Computed values

[LAK on r2SCAN geometries] a-In–Ga–Zn–O with cation ratio In:Ga:Zn = 5:1:3, O atom (bonded to 3 In and 1 Zn; 2.62 Å from the defect) at an O vacancy (charge 0; the missing O was bonded to 2 In, 1 Ga and 1 Zn; nearest metals Ga at 1.7 Å, Zn at 1.7 Å, In at 2.5 Å, In at 3.0 Å and Ga at 3.5 Å) (remark: such values missed their lab check; a learned potential made the glass; the sign means little, as η is near 1): nuclear quadrupole coupling constant C_Q of ¹⁷O = -1.99 MHz
[DFT (r2SCAN)] fcc Rh(111) roughened by 0.75 monolayer of its own atoms on random lattice sites, mean of 2 samples, 100 Å² surface cell (remark: not checked against measurements): fraction of reflected electrons with conserved in-plane wavevector = 0.32, interband reflection fraction for electrons = 0.47
[PBE0-D3(BJ)/SMD//B3LYP-D4] Si–Si bond-breaking reaction of NH4⁺/F⁻ with Si(SiH3)F2-SiH3, a cluster model for silicon, in water, microsolvated by 3 additional H2O, c(preassociated etchant) = 1 mol/L, associative path (remark: this method missed its lab check; no saddle was found, so a constrained structure stands in for it): Gibbs free energy of the first transition state (Si-F bond formation) relative to the separated reactants at 25 °C = 29.5 kJ/mol
[r2SCAN+rVV10] w-ZnO:Be with Be at 50% of cation sites, no applied stress, one SQS realization with cell contents Zn24Be24O48, uniformly poled (one domain) (remark: not checked against measurements; functionals disagree widely): piezoelectric stress coefficient e33 = 0.70 C m⁻²